compound; symmetry; case; functional; remark; m_h* (harmonic average over directions) [m_0]
Ga3PAs2; I-4m2; -; PBEsol; -; 0.112
SiGe5N8; Pm; -; PBEsol; doubtful; 8.609
SnSi3Se8; P-4; -; GLLB-SC; doubtful; 0.555
Bi4O4Cl3Br; Amm2; +1.5% biaxial strain in the (001) plane; PBE+D3(BJ); doubtful; 4.410